Calculated properties

With GFN1-xTB (tight binding), we obtain for Sn2GeSi (Pmm2) (-2% biaxial strain in the (001) plane) (remark: without LO-TO splitting) an ω_max(Γ) of 350 cm⁻¹.

Calculations on YRbF₄ (R3̄m) with DFT-PBEsol yield a heat of formation of -3.71 eV atom⁻¹.